[HSE06] an As vacancy near the interface of Al2O3 on As-terminated GaAs(001), 9.4 Å into the GaAs from interface 1, the upper As-terminated (001) face of GaAs against Al2O3, at a site bonded to 4 Ga (remark: one site in one model; one charge is only metastable; this method missed its lab check): defect transition level (+3/+1) above E_V of GaAs = -0.08 eV, (+3/+1) charge transition level below the CBM of GaAs = 1.33 eV, E(+3/+1) − E_V, with E_V of amorphous Al2O3 = 3.84 eV, energy from the +3/+1 transition level up to the amorphous Al2O3 CBM = 1.60 eV, defect transition level (+2/+1) above E_V of GaAs = -0.28 eV, (+2/+1) charge transition level below the CBM of GaAs = 1.53 eV
[PBEsol] α-cristobalite SiO2(101) with 4.9 single silanols per nm², band of the torsion of OH bonded to Si (2 modes per cell) at the reacting site before the step Zr-O-H* + HfCl4 → Zr-O-HfCl3* + HCl (earlier: ZrCl4 binds at O-H and loses Cl as HCl, then H2O replaces the grafted group's Cl with OH, releasing HCl (three times)), 1.6 nm² cell (remark: not checked against measurements): integrated IR absorption intensity per cell, polarised along the surface normal = 10 km/mol
[HSE06] GaP, barium-for-gallium substitution (Ba_{Ga}) (remark: not checked against measurements): (0/−) acceptor level above the valence band = 1.04 eV, (0/−) acceptor level below the conduction band = 1.22 eV
[rev-vdW-DF2] MoOI* dissociation to MoI* and O* on Mo/Si-terminated t-MoSi2(110) (remark: this method puts whole depositions too far uphill): reaction energy with each species adsorbed separately = 0.77 eV
[PBEsol] rutile TiO2 with 1 Sc for Ti and 1 V for Ti in 16 formula units, lowest arrangement found, stress-free, space group Cm, the ideal rutile cell's axes a ≤ b (remark: not checked against measurements): lattice constant a = 4.604 angstrom, b = 4.604 angstrom, lattice constant c = 2.949 angstrom, volume per f.u. = 31.26 Å^3, maximum absolute deviation of the lattice angles α, β, γ from 90° = 0.2 °
[optB86b-vdW on r2SCAN geometries] RuSi (Pm-3m), Pt migration by the vacancy mechanism, on Si's site, paired with a vacancy of Si (remark: not checked against measurements): solute–vacancy binding energy (positive = attractive) = 0.01 eV
[HSE06] cubic Y2O3, scandium-for-yttrium substitution (Sc_{Y}), charge +1, spin 1/2, on the Y site with 6 O at a mean 2.28 Å, about C1 symmetry, nucleus: O with 4 Y at 2.23 to 2.34 Å, 3.06 Å from the atom with the most spin: ¹⁷O isotropic hyperfine coupling constant = -2.02 MHz, axial component of the ¹⁷O hyperfine tensor, (A∥ − A_iso)/2 = -3.58 MHz, eQV_zz/h at the ¹⁷O nucleus = 0.76 MHz, quadrupole asymmetry parameter = 0.32, spin density integrated over the atom's Voronoi cell = 0.019 electrons, net p-electron spin within the atom's projector augmented-wave sphere = 0.018 electrons
[r2SCAN with a full core hole] amorphous In-Ga-O with In:Ga = 1:2, O atom (neighbours Ga at 1.84 Å (which has 5 O), Ga at 1.93 Å (5 O), Ga at 2.07 Å (5 O)), defect-free, melt-quenched sample 1, broadened by 1 eV, energy scale aligned to the experimental peak of ZnO (remark: such values missed their lab check; a learned potential made the glass): E_onset (O K-edge, σ = 0.25 Mb) = 532.43 eV, center of gravity of the O K-edge absorption from 528 to 548 eV = 538.73 eV, O K-edge XAS peak position (1st of 3 peaks) = 534.3 eV, O K-edge NEXAFS peak energy (2nd peak out of 3) = 537.2 eV, O K-edge XAS peak energy E_peak (3rd of 3) = 545.0 eV
[r2SCAN on r2SCAN+rVV10 geometries] SiOₓ glass (x = 1.75, simulated as Si40O70), one N2 molecule, at the minimum-energy site of one simulation cell, centre 3.05 Å from the closest atom of the guest-free glass, closest contact N···O = 3.08 Å (remark: not checked against measurements; the glass is a bond-switching model): incorporation energy E_inc (free-gas reference, negative means bound) = -0.03 eV
[r2SCAN+rVV10//rev-vdW-DF2] step in which adsorbed Co(CH2CHCH2)(CO)3 and adsorbed H react to give adsorbed Co(CO)3 and adsorbed CH3CHCH2 on Co/Si-terminated CoSi2(110) (remark: the same calculation in rev-vdW-DF2 missed its lab check; an adsorbed state has a lower form, perhaps behind a barrier; the path may rise further; only an estimate, as no saddle converged): ΔE‡ from the separately adsorbed reactants = 0.33 eV
[PBEsol ΔSCF on r2SCAN+rVV10 geometries] bare W(110) surface, N atom (bonded to 2 C and Si) of intact adsorbed SiH3(NiPr2), surface coverage 0.88 nm⁻² (remark: its lab check passed, but had no case like this; partly dissociated, with a bond stretched by over 18%; at best metastable, as a reacted form is lower): N 1s BE (vs. E_F, one-point calibration to experiment) = 398.18 eV
[r2SCAN+rVV10] CaF2(111), ligand transfer F* + Hacac → acac* + HF, which hands acac to a top Ca atom (originally bonded to 7 F), surface area of 1.52 nm² per cell: equilibrium length of the newly formed O-Ca bond in the optimized product structure = 2.57 angstrom
[optB86b-vdW on r2SCAN geometries] TiB2 (P6/mmm), Sn migration by the interstitial mechanism (remark: not checked against measurements): true interstitial energy above the ground-state configuration on a host lattice site = 2.71 eV
[r²SCAN] P on Si's site with added H near the interface of HfO2/SiO2 on Si0.75Ge0.25(001) strained to Si, 7.3 Å into the Si0.75Ge0.25 from interface 1, the upper (001) face of Si0.75Ge0.25 against SiO2 (remark: one site in one model; the passivant doesn't stay bonded at the defect; its depth differs with its charge; not checked against measurements): energy released on binding a free H atom when E_F lies at the top of the Si0.75Ge0.25 valence band = 0.97 eV, binding energy relative to an isolated H atom with the Fermi level at midgap of Si0.75Ge0.25 (positive = bound) = 1.26 eV, energy cost of removing the bound H as a free atom with E_F at the conduction band edge of Si0.75Ge0.25 = 1.54 eV
[RPBE on r2SCAN geometries] trigonal Ta2N (P-31m, no. 162), interstitial osmium diffusion (remark: not checked against measurements): in-plane migration barrier, (001) plane = 2.13 eV, migration energy for three-dimensional diffusion = 2.62 eV, transition-state solution energy of Os, highest saddle, vs. elemental bulk Os = 8.17 eV
[PBEsol on rescaled r2SCAN geometries] cubic Mo3Si (Pm-3n, no. 223), phosphorus trapped by the silicon vacancy, relative to the defect-free crystal, P adjacent to 12 Mo, PH3 as P source and H2 as by-product, pure Si as reservoir for the removed Si (remark: not checked against measurements): energy of solution ΔE_sol (ZPE not included) = 0.44 eV, zero-point-corrected dissolution energy (zero-point term from r²SCAN) = 0.25 eV
[r²SCAN] amorphous oxide with a metal composition of In:Ga:Zn = 10:1:1, In atom (bonded to 6 O; 3.79 Å from the defect) at two interstitial H from a split H2 (charge 0; as one H on metal and a hydroxyl; the metals nearest to either H are In at 1.9 Å, In at 2.0 Å, In at 2.5 Å, In at 2.6 Å and In at 2.7 Å) (remark: not checked against measurements; a learned potential made the glass; with the core hole its sign may differ): In 1s binding energy shift without final-state effects, relative to the In average in the defect-free film = -0.43 eV, ΔE_B(In 1s, initial state) with respect to the same site in the defect-free cell = 0.15 eV
[HSE06] zinc-blende AlAs (F-43m), interstitial P (remark: a lower state may be missing; the guest may have taken a host atom's site; a charge may not be stable; this method missed its lab check): (3+/+) transition level above the valence band = 0.06 eV, (3+/+) transition level below the conduction band = 2.03 eV
[r2SCAN+rVV10] Se vacancy with added 2 F near the interface of amorphous Al2O3 on monolayer WSe2, 1.6 Å from interface 1, on the WSe2 monolayer side (remark: one site in one model; includes a wider rearrangement of the stack; not checked against measurements): binding energy (positive if bound) relative to 2 separate atoms of interstitial F 0.1 Å into the amorphous Al2O3 (Fermi level at the VBM of monolayer WSe2) = 1.94 eV, binding energy (positive if bound) relative to 2 separate atoms of interstitial F 0.1 Å into the amorphous Al2O3 (Fermi level at mid-gap of monolayer WSe2) = 0.53 eV
[r²SCAN] cubic RhAl (Pm-3m, no. 221), vacancy-mediated manganese diffusion, Rh-site substitutional–vacancy pair, vacancy also on the Rh site: Bader charge on Mn at the saddle point = -1.64 e, m_Mn at the TS = 0 μ_B, saddle-point relaxation volume = -0.7 Å^3, d_min(Mn-Al) at the TS = 2.38 angstrom, d_min(Mn-Rh) at the TS = 2.97 angstrom
[PBEsol] Janus monolayer Sn2SeTe of SnS type with Sn–Se in the top sublayer and Sn–Te in the bottom sublayer, in a form that is relaxed from a start with the two planes slid opposite ways, and the metals close together between the chalcogens, on the polar form's lattice (remark: not checked against measurements): total energy with respect to the polar structure = 187.91 meV per 4-atom cell
[LC-ωPBE-D3(BJ)/SMD//B3LYP-D4] aqueous Si-Si hydrolysis in SiGe modeled as the SiF3-Si(SiH3)(GeH3)2 cluster, in neat water with 3 additional explicit waters, associative route (remark: this method missed its lab check; the change with temperature is unreliable): common logarithm of the transition-state theory (TST) rate per bond per second in pure water at 80 °C = -2.1, common logarithm of the transition-state theory (TST) rate per bond per second in pure water at 160 °C = -0.8
[HISS] Ga_As near the Al2O3/cation-terminated In0.5Ga0.5As(001) interface, at 5.0 Å into In0.5Ga0.5As off interface 1, the cation-terminated In0.5Ga0.5As (001) upper face bordering Al2O3, with bonds to 2 Ga and 2 In (remark: one site in one model; the same calculation in HSE06 missed its lab check): defect transition level (0/-1) above E_V of In0.5Ga0.5As = 0.51 eV
[rev-vdW-DF2] Cu(hfac) adsorbed on Al/Cu-terminated θ-CuAl2(101), hfac: hexafluoroacetylacetonate: minimum bond length from adsorbed-species copper to surface aluminum = 2.45 angstrom, shortest adsorbate-surface Cu-Cu bond length = 2.50 angstrom, minimum bond length from adsorbed-species oxygen to surface aluminum = 1.77 angstrom, minimum bond length from adsorbed-species carbon to surface copper = 2.06 angstrom, r(Cu–O) within the adsorbate = 2.08 angstrom, maximum O–C bond distance in the adsorbate = 1.47 angstrom